According to r²SCAN+rVV10, the band of the antisymmetric C-H stretch of CH2 bonded to C and O (3 modes per cell) at the reacting site after the step O-H* + Hf(OEt)4 → O-Hf(OEt)3* + EtOH on SiO2(101) (α-cristobalite, 4.9 single silanols/nm²) (cell area 1.6 nm²) (remark: not checked against measurements; the product may have lower forms) has an infrared intensity (per cell, field normal to the surface) of 9.7 km/mol.
According to r²SCAN+rVV10, the band of the C-H stretch of CH3 bonded to N (the higher in wavenumber of 2 such; 2 modes per cell) at the reacting site before the step NMe2* → MeN=CH2* + H* (earlier: NMe2 is adsorbed alone) on clean Ru(0001) (cell area 1.0 nm²) (remark: not checked against measurements) has an infrared intensity (per cell, field normal to the surface) of 52 km/mol.
At the rev-vdW-DF2 level, the band of the scissor of PH2 bonded to Ge (one mode per cell) at the reacting site after the step PH3(g) → PH2* + H* (at two bonded surface atoms (bare Ge and bare Ge)) on Si(110) slab with H atoms on the remaining surface sites (cell area 1.3 nm²) (remark: not checked against measurements; the product may have lower forms) shows an infrared intensity (per cell, field normal to the surface) of 0.1 km/mol.
According to GGA-PBEsol, the band of the Si-C stretch of CH3 bonded to Si (mixed with the rock of CH3 bonded to Si; 3 modes per cell) at the reacting site after the step N-H* + SiMe3(NMe2) → N-SiMe3* + HNMe2 on β-Si3N4(10-10) (NH2: 4.5 nm⁻², NH: 4.5 nm⁻²) (cell area 1.3 nm²) (remark: not checked against measurements; the product may have lower forms; rough, from few k-points) has an infrared intensity (per cell, summed over both in-plane directions) of 69 km/mol.